Ba3PtV4(PO4)8 in P1 by r2SCAN+U → shear modulus 37 GPa, Young's modulus 94 GPa
SrCu2(BO3)2 in I-42m by DFT-r2SCAN → shear modulus 32 GPa, Young's modulus 84 GPa
CaNdRu2Al2B in I4mm, no. 107 by DFT-r2SCAN → shear modulus 61 GPa, Young's modulus 147 GPa
LiZn8Be6AlS16 in P1, no. 1 by r2SCAN+rVV10 → shear modulus 43 GPa, Young's modulus 110 GPa